Calculated properties

Task: estimate the TASK on r²SCAN geometries result for GaAs (F-43m) with F on 6.25% of the As sites (1.4×10²¹ cm⁻³) (ordered uncharged dopants of point symmetry mm2, r2SCAN-optimized lattice of the undoped material, spin-orbit effects ignored) (remark: not checked against measurements; the host is distorted throughout the cell).
Answer: calculated VBM-referenced mean energy of the in-gap impurity band (IB) 1.78 eV, calculated lower edge of the in-gap impurity band relative to the VBM 1.52 eV, calculated in-gap impurity band maximum above the valence band edge 2.22 eV, filling factor of the impurity band within the energy gap 0.0 %, F character of the in-gap impurity band 1 % and in-gap IB weight on the NN atoms of F 42 %

Task: estimate the LAK on r²SCAN geometries result for F-43m GaP with [O_P] = 1.5×10²¹ cm⁻³ (6.25% of P sites) (without spin-orbit coupling, periodic arrangement of neutral dopant atoms, undoped bulk r2SCAN cell dimensions) (remark: not checked against measurements).
Answer: calculated VBM-referenced mean energy of the in-gap impurity band (IB) 1.66 eV, calculated lower edge of the in-gap impurity band relative to the VBM 1.12 eV, calculated in-gap impurity band maximum above the valence band edge 1.83 eV, filling factor of the impurity band within the energy gap 50 %, O character of the in-gap impurity band 8 % and in-gap IB weight on the NN atoms of O 40 %

Task: estimate the HSE06 on r²SCAN geometries result for Zn2SnO4 (P4122) with Si on 12.5% of the Zn sites (3.1×10²¹ cm⁻³) (periodic array of neutral dopants, site beside 4 O, at the undoped r2SCAN lattice, site symmetry 1, no spin-orbit coupling) (remark: not checked against measurements; the host is distorted throughout the cell).
Answer: calculated VBM-referenced mean energy of the in-gap impurity band (IB) 2.76 eV, calculated lower edge of the in-gap impurity band relative to the VBM 1.83 eV, calculated in-gap impurity band maximum above the valence band edge 3.00 eV, filling factor of the impurity band within the energy gap 100 %, Si character of the in-gap impurity band 2 % and in-gap IB weight on the NN atoms of Si 17 %

Task: estimate the HSE06 on r²SCAN geometries result for InGaZnO4 (R3m) with As on 11.1% of the Ga sites (1.4×10²¹ cm⁻³) (crystal with Ga and Zn in separate layers, periodic array of neutral dopants, at the undoped r2SCAN lattice, site symmetry m, no spin-orbit coupling) (remark: not checked against measurements; another form is close in energy, and other methods may prefer it).
Answer: calculated VBM-referenced mean energy of the in-gap impurity band (IB) 1.69 eV, calculated lower edge of the in-gap impurity band relative to the VBM 1.38 eV, calculated in-gap impurity band maximum above the valence band edge 1.76 eV, filling factor of the impurity band within the energy gap 100 %, As character of the in-gap impurity band 25 % and in-gap IB weight on the NN atoms of As 56 %

Q: What does LAK on r²SCAN+rVV10 geometries give for 2H-MoS2 (P63/mmc) with C on 2.08% of the S sites (7.7×10²⁰ cm⁻³) (bulk layered crystal, periodic array of neutral dopants, at the undoped r2SCAN+rVV10 lattice, no spin-orbit coupling) (remark: not checked against measurements; the valence band edge is ill-defined)?
A: The calculated VBM-referenced mean energy of the in-gap impurity band (IB) is 0.48 eV, the calculated lower edge of the in-gap impurity band relative to the VBM is 0.44 eV, the calculated in-gap impurity band maximum above the valence band edge is 0.55 eV, the filling factor of the impurity band within the energy gap is 0.0 %, the C character of the in-gap impurity band is 19 % and the in-gap IB weight on the NN atoms of C is 13 %.

Task: estimate the TASK on r²SCAN geometries result for rutile GeO2 (P42/mnm) with Ti on 2.08% of the Ge sites (7.5×10²⁰ cm⁻³) (periodic array of neutral dopants, at the undoped r2SCAN lattice, no spin-orbit coupling) (remark: not checked against measurements).
Answer: calculated VBM-referenced mean energy of the in-gap impurity band (IB) 3.13 eV, calculated lower edge of the in-gap impurity band relative to the VBM 3.13 eV, calculated in-gap impurity band maximum above the valence band edge 3.14 eV, filling factor of the impurity band within the energy gap 0.0 %, Ti character of the in-gap impurity band 87 % and in-gap IB weight on the NN atoms of Ti 2 %

Task: estimate the HSE06 on r²SCAN geometries result for In2O3 (space group Ia-3) with 4.17% of the O atoms replaced by Br (1.9×10²¹ cm⁻³) (without spin-orbit coupling, periodic arrangement of neutral dopant atoms, undoped bulk r2SCAN cell dimensions) (remark: not checked against measurements).
Answer: calculated VBM-referenced mean energy of the in-gap impurity band (IB) 0.14 eV, calculated lower edge of the in-gap impurity band relative to the VBM 0.11 eV, calculated in-gap impurity band maximum above the valence band edge 0.18 eV, filling factor of the impurity band within the energy gap 100 %, Br character of the in-gap impurity band 16 % and in-gap IB weight on the NN atoms of Br 3 %

Task: estimate the TASK on r²SCAN geometries result for antimony-doped 4H-SiC (P6_3mc) with [Sb_C] = 3.8×10²⁰ cm⁻³ (0.781% of that sublattice) (periodic supercell, dopant charge state q = 0, h site next to 4 Si, undoped r2SCAN cell parameters, site point group 3m, SOC not included) (remark: not checked against measurements; another form is close in energy, and other methods may prefer it; the valence band edge is ill-defined).
Answer: calculated VBM-referenced mean energy of the in-gap impurity band (IB) 0.21 eV, calculated lower edge of the in-gap impurity band relative to the VBM 0.04 eV, calculated in-gap impurity band maximum above the valence band edge 0.32 eV, filling factor of the impurity band within the energy gap 100 %, Sb character of the in-gap impurity band 26 % and in-gap IB weight on the NN atoms of Sb 10 %